First-principles data

- Zr3Al2 in P42/mnm: r2SCAN Zr 4d electron count per atom (filled states) 3.1, zirconium 4d band centre (filled states only, Fermi level at zero) -1.26 eV, Al 3p electron count per atom (filled states) 2.3, aluminum 3p band centre (filled states only, Fermi level at zero) -2.11 eV